Calculations on SnPbSr2O6 (P2_1/c, monoclinic) with MACE-MPA-0+D3(BJ) (machine-learned potential) yield a modulus of rigidity (Hill average) of 61.97 GPa, an E_Hill of 160.6 GPa, a Poisson's ratio (Voigt–Reuss–Hill average) of 0.296, a polycrystalline longitudinal elastic wave velocity v_l of 5.542 km s⁻¹, a transverse acoustic velocity v_T in polycrystalline form of 2.984 km s⁻¹ and an elastic-constant Debye temperature T_D of 409.1 K.
Calculations on ZnKRb3P2 (R3m, rhombohedral) with DFT (PBEsol) yield a modulus of rigidity (Hill average) of 7.88 GPa, an E_Hill of 20.42 GPa, a highest Γ-point phonon frequency of the simulation cell of 408.7 cm⁻¹, an enthalpy of mixing ΔH_mix from the R-3m end members K4ZnP2 and Rb4ZnP2 of 5.361 meV per atom, a Poisson's ratio (Voigt–Reuss–Hill average) of 0.295 and a polycrystalline longitudinal elastic wave velocity v_l of 3.129 km s⁻¹.
Calculations on Ir8RhTi3 (P2/m, monoclinic) with PET-OMat-S (machine-learned potential) yield a modulus of rigidity (Hill average) of 164.5 GPa, an E_Hill of 412.5 GPa, a highest Γ-point phonon frequency of the simulation cell of 244.9 cm⁻¹, a Poisson's ratio (Voigt–Reuss–Hill average) of 0.254, a polycrystalline longitudinal elastic wave velocity v_l of 5.416 km s⁻¹ and a transverse acoustic velocity v_T in polycrystalline form of 3.110 km s⁻¹.
With PET-MAD-S 1.6 (machine-learned potential), we obtain for SrBa2S3 (Immm, orthorhombic) a modulus of rigidity (Hill average) of 29.64 GPa, an E_Hill of 73.47 GPa, a Poisson's ratio (Voigt–Reuss–Hill average) of 0.239, a polycrystalline longitudinal elastic wave velocity v_l of 4.617 km s⁻¹, a transverse acoustic velocity v_T in polycrystalline form of 2.702 km s⁻¹ and an elastic-constant Debye temperature T_D of 283.2 K.
Calculations on SnSi2Ge3 (Cmc2_1, orthorhombic) with SevenNet-0 (machine-learned potential) yield a modulus of rigidity (Hill average) of 21.47 GPa, an E_Hill of 57.53 GPa, a Poisson's ratio (Voigt–Reuss–Hill average) of 0.340, a H_V (empirical estimate) of 3.241 GPa, a polycrystalline longitudinal elastic wave velocity v_l of 4.446 km s⁻¹ and a transverse acoustic velocity v_T in polycrystalline form of 2.188 km s⁻¹.
With PET-MAD-S 1.6 (machine-learned potential), we obtain for AgLiK2Se2 (P-4m2, tetragonal) a modulus of rigidity (Hill average) of 14.94 GPa, an E_Hill of 37.95 GPa, an enthalpy of mixing ΔH_mix from the P4/nmm end members KAgSe and KLiSe of 5.337 meV per atom, a Poisson's ratio (Voigt–Reuss–Hill average) of 0.270, a polycrystalline longitudinal elastic wave velocity v_l of 3.536 km s⁻¹ and a transverse acoustic velocity v_T in polycrystalline form of 1.985 km s⁻¹.
Calculations on Au3Mg2Ba (P4/mmm, tetragonal) with PET-OMat-S (machine-learned potential) yield a modulus of rigidity (Hill average) of 20.15 GPa, an E_Hill of 53.68 GPa, a stiffness matrix element C11 of 63.07 GPa, a stiffness matrix element C12 of 39.42 GPa, a stiffness matrix element C13 of 46.33 GPa and a stiffness matrix element C33 of 108.9 GPa.
Calculations on Ca2ZnNSb (P4/mmm) with PET-OMAD-S (machine-learned potential) yield a modulus of rigidity (Hill average) of 54.38 GPa, an E_Hill of 130.2 GPa, a stiffness matrix element C11 of 138.9 GPa, a stiffness matrix element C12 of 16.86 GPa, a stiffness matrix element C13 of 46.14 GPa and a stiffness matrix element C33 of 156.4 GPa.
Calculations on TiAuAl (Cmcm) with r2SCAN meta-GGA yield a modulus of rigidity (Hill average) of 61.36 GPa, an E_Hill of 161.2 GPa, a Poisson's ratio (Voigt–Reuss–Hill average) of 0.313, a polycrystalline longitudinal elastic wave velocity v_l of 4.932 km s⁻¹, a transverse acoustic velocity v_T in polycrystalline form of 2.572 km s⁻¹ and an elastic-constant Debye temperature T_D of 338.4 K.
With r2SCAN meta-GGA, we obtain for Ba3STeSe (P2/m, monoclinic) a modulus of rigidity (Hill average) of 21.62 GPa, an E_Hill of 54.32 GPa, a Poisson's ratio (Voigt–Reuss–Hill average) of 0.256, a polycrystalline longitudinal elastic wave velocity v_l of 3.722 km s⁻¹, a transverse acoustic velocity v_T in polycrystalline form of 2.131 km s⁻¹ and an elastic-constant Debye temperature T_D of 210.0 K.
Calculations on FePt5Zn4 (P4/mmm) with MACE-MPA-0 (machine-learned potential) yield a modulus of rigidity (Hill average) of 70.15 GPa, an E_Hill of 186.5 GPa, a stiffness matrix element C11 of 295.0 GPa, a stiffness matrix element C12 of 104.3 GPa, a stiffness matrix element C13 of 150.1 GPa and a stiffness matrix element C33 of 239.9 GPa.
Calculations on KInS (Cmcm) with PET-OMAD-S (machine-learned potential) yield a modulus of rigidity (Hill average) of 11.80 GPa, an E_Hill of 30.42 GPa, a Poisson's ratio (Voigt–Reuss–Hill average) of 0.289, a polycrystalline longitudinal elastic wave velocity v_l of 3.346 km s⁻¹, a transverse acoustic velocity v_T in polycrystalline form of 1.822 km s⁻¹ and an elastic-constant Debye temperature T_D of 197.0 K.
Calculations on KGeH3 (germylpotassium) (P2_1/m, monoclinic) with HSE06 hybrid DFT yield a modulus of rigidity (Hill average) of 6.80 GPa, an E_Hill of 16.96 GPa, a Poisson's ratio (Voigt–Reuss–Hill average) of 0.248, a polycrystalline longitudinal elastic wave velocity v_l of 3.037 km s⁻¹, a transverse acoustic velocity v_T in polycrystalline form of 1.759 km s⁻¹ and an elastic-constant Debye temperature T_D of 224.5 K.
With MACE-MPA-0 (machine-learned potential), we obtain for Ti2Ni-type PtHf2 a modulus of rigidity (Hill average) of 33.56 GPa, an E_Hill of 93.23 GPa, a stiffness matrix element C11 of 177.2 GPa, a stiffness matrix element C12 of 121.6 GPa, a stiffness matrix element C44 of 38.06 GPa and a Poisson's ratio (Voigt–Reuss–Hill average) of 0.389.
With PET-OMAD-S (machine-learned potential), we obtain for AlAg8 (I4/mmm, tetragonal) a modulus of rigidity (Hill average) of 38.39 GPa, an E_Hill of 103.5 GPa, a stiffness matrix element C11 of 174.4 GPa, a stiffness matrix element C12 of 71.29 GPa, a stiffness matrix element C13 of 96.93 GPa and a stiffness matrix element C33 of 146.3 GPa.
With SevenNet-l3i5+D3(BJ) (machine-learned potential), we obtain for ZrNa2TeO6 (R-3, rhombohedral) a modulus of rigidity (Hill average) of 63.41 GPa, an E_Hill of 164.2 GPa, a stiffness matrix element C11 of 247.0 GPa, a stiffness matrix element C12 of 83.71 GPa, a stiffness matrix element C13 of 83.57 GPa and a stiffness matrix element C33 of 206.8 GPa.
Calculations on ZnCd3Se4 (I-42m, tetragonal) with Stillinger-Weber (force field) yield a modulus of rigidity (Hill average) of 31.26 GPa, an E_Hill of 79.29 GPa, a stiffness matrix element C11 of 90.79 GPa, a stiffness matrix element C12 of 39.79 GPa, a stiffness matrix element C13 of 40.33 GPa and a stiffness matrix element C33 of 91.11 GPa.
With PET-OMat-S (machine-learned potential), we obtain for Bi3Sb5P6Se2 (Cm, monoclinic) a modulus of rigidity (Hill average) of 17.06 GPa, an E_Hill of 44.32 GPa, a highest Γ-point phonon frequency of the simulation cell of 273.0 cm⁻¹, an enthalpy of mixing ΔH_mix from the Pm end members Bi4P3Se and Sb4P3Se of -0.142 meV per atom, a Poisson's ratio (Voigt–Reuss–Hill average) of 0.299 and a polycrystalline longitudinal elastic wave velocity v_l of 3.083 km s⁻¹.
Calculations on NiYLa2 (P4mm, tetragonal) with PET-OMat-S (machine-learned potential) yield a modulus of rigidity (Hill average) of 16.76 GPa, an E_Hill of 43.66 GPa, a stiffness matrix element C11 of 80.28 GPa, a stiffness matrix element C12 of 20.57 GPa, a stiffness matrix element C13 of 24.62 GPa and a stiffness matrix element C33 of 43.56 GPa.
With SevenNet-0 (machine-learned potential), we obtain for CuCo3 (Pmmn, orthorhombic) a modulus of rigidity (Hill average) of 56.81 GPa, an E_Hill of 153.0 GPa, a highest Γ-point phonon frequency of the simulation cell of 265.3 cm⁻¹, a Poisson's ratio (Voigt–Reuss–Hill average) of 0.347, a polycrystalline longitudinal elastic wave velocity v_l of 5.168 km s⁻¹ and a transverse acoustic velocity v_T in polycrystalline form of 2.503 km s⁻¹.
Calculations on KRbZrCl4Br2 (I-4) with MACE-MPA-0 (machine-learned potential) yield a modulus of rigidity (Hill average) of 2.85 GPa, an E_Hill of 7.28 GPa, a highest Γ-point phonon frequency of the simulation cell of 284.2 cm⁻¹, an enthalpy of mixing ΔH_mix from the I4/m end members Rb2ZrCl4Br2 and K2ZrCl4Br2 of 0.592 meV per atom, a Poisson's ratio (Voigt–Reuss–Hill average) of 0.275 and a polycrystalline longitudinal elastic wave velocity v_l of 1.811 km s⁻¹.
Calculations on AuBa2As (Fm-3m, cubic) with PBE0-1/3 yield a modulus of rigidity (Hill average) of 23.32 GPa, an E_Hill of 58.02 GPa, a Poisson's ratio (Voigt–Reuss–Hill average) of 0.244, a polycrystalline longitudinal elastic wave velocity v_l of 3.109 km s⁻¹, a transverse acoustic velocity v_T in polycrystalline form of 1.809 km s⁻¹ and an elastic-constant Debye temperature T_D of 188.5 K.
Calculations on Nb2WSi6 (C222) with MACE-MPA-0 (machine-learned potential) yield a modulus of rigidity (Hill average) of 153.3 GPa, an E_Hill of 380.7 GPa and a Poisson's ratio (Voigt–Reuss–Hill average) of 0.242.
With DFT (PBEsol), we obtain for AlPt2Hf2Sb (I-42d, tetragonal) a modulus of rigidity (Hill average) of 69.17 GPa, an E_Hill of 180.5 GPa, a stiffness matrix element C11 of 231.1 GPa, a stiffness matrix element C12 of 117.4 GPa, a stiffness matrix element C13 of 115.1 GPa and a stiffness matrix element C33 of 228.6 GPa.
With PET-MAD-S 1.6 (machine-learned potential), we obtain for In3ZnMg6Ca4 (P1, triclinic) a modulus of rigidity (Hill average) of 19.90 GPa, an E_Hill of 50.08 GPa, a highest Γ-point phonon frequency of the simulation cell of 266.1 cm⁻¹, an enthalpy of mixing ΔH_mix from the C2/m end members Ca2Mg3Zn2 and Ca2Mg3In2 of 5.082 meV per atom, a Poisson's ratio (Voigt–Reuss–Hill average) of 0.259 and a polycrystalline longitudinal elastic wave velocity v_l of 4.361 km s⁻¹.
With PET-OMat-S (machine-learned potential), we obtain for NbY4N5 (I4, tetragonal) a modulus of rigidity (Hill average) of 123.1 GPa, an E_Hill of 298.6 GPa, a stiffness matrix element C11 of 353.8 GPa, a stiffness matrix element C12 of 90.51 GPa, a stiffness matrix element C13 of 83.65 GPa and a stiffness matrix element C33 of 339.2 GPa.
Calculations on PbRh3Mo12 (Fm-3, cubic) with MACE-MPA-0 (machine-learned potential) yield a modulus of rigidity (Hill average) of 80.31 GPa, an E_Hill of 216.1 GPa, a highest Γ-point phonon frequency of the simulation cell of 193.5 cm⁻¹, an enthalpy of mixing ΔH_mix from the Pm-3n end members Mo3Rh and Mo3Pb of -7.349 meV per atom, a Poisson's ratio (Voigt–Reuss–Hill average) of 0.345 and a polycrystalline longitudinal elastic wave velocity v_l of 5.602 km s⁻¹.
With PET-OMAD-S (machine-learned potential), we obtain for GaRh2CaGe (P4/nmm, tetragonal) a modulus of rigidity (Hill average) of 32.92 GPa, an E_Hill of 90.50 GPa, a stiffness matrix element C11 of 158.3 GPa, a stiffness matrix element C12 of 84.22 GPa, a stiffness matrix element C13 of 110.2 GPa and a stiffness matrix element C33 of 163.9 GPa.
Calculations on Au5Ag4In2 (Pbam) with SevenNet-l3i5 (machine-learned potential) yield a modulus of rigidity (Hill average) of 13.33 GPa, an E_Hill of 38.20 GPa, a Poisson's ratio (Voigt–Reuss–Hill average) of 0.432, a polycrystalline longitudinal elastic wave velocity v_l of 2.944 km s⁻¹, a transverse acoustic velocity v_T in polycrystalline form of 1.016 km s⁻¹ and an elastic-constant Debye temperature T_D of 128.4 K.
Calculations on FeZr2Si2 (C2/m, monoclinic) with SevenNet-0 (machine-learned potential) yield a modulus of rigidity (Hill average) of 53.59 GPa, an E_Hill of 144.3 GPa, a Poisson's ratio (Voigt–Reuss–Hill average) of 0.346, a polycrystalline longitudinal elastic wave velocity v_l of 6.144 km s⁻¹, a transverse acoustic velocity v_T in polycrystalline form of 2.980 km s⁻¹ and an elastic-constant Debye temperature T_D of 394.0 K.
With SevenNet-0 (machine-learned potential), we obtain for Sc2Zr2Se3S3 (Pm) a modulus of rigidity (Hill average) of 24.13 GPa, an E_Hill of 57.72 GPa, a highest Γ-point phonon frequency of the simulation cell of 298.8 cm⁻¹, an enthalpy of mixing ΔH_mix from the P-6c2 end members ScZrSe3 and ScZrS3 of 0.029 meV per atom, a Poisson's ratio (Voigt–Reuss–Hill average) of 0.196 and a polycrystalline longitudinal elastic wave velocity v_l of 3.871 km s⁻¹.
With MACE-MPA-0 (machine-learned potential), we obtain for Mg3La3Au2In (P-62m) a modulus of rigidity (Hill average) of 21.69 GPa, an E_Hill of 57.51 GPa, a stiffness matrix element C11 of 75.21 GPa, a stiffness matrix element C12 of 33.47 GPa, a stiffness matrix element C13 of 51.66 GPa and a stiffness matrix element C33 of 80.59 GPa.